| formula | symmetry | system | functional | remark | result |
|---|---|---|---|---|---|
| orthorhombic In3Ga2P3As2 | Imm2, no. 44 | - | SevenNet-0 (machine-learned potential) | - | K0 56 GPa |
| monoclinic Bi2Sb4Se6Te3 | C2/m, no. 12 | 2D sheet, 1-layer | PBE+D3(BJ) | - | electron affinity (EA) 4.63 eV |
| monoclinic ordered SnS1.75Se0.25 | Pm, no. 6 | substitutional N on the S site (site 7 of 7), site fraction 1/14 | PBE+D3 | doubtful | total spin magnetic moment of the cell 1 Bohr magnetons |
| SC16 aluminium arsenide | - | neutral Al-site vacancy, Al-rich limit, 32-atom supercell | r2SCAN meta-GGA | doubtful: it includes the strain energy of another functional's geometry | defect formation energy 3.37 eV |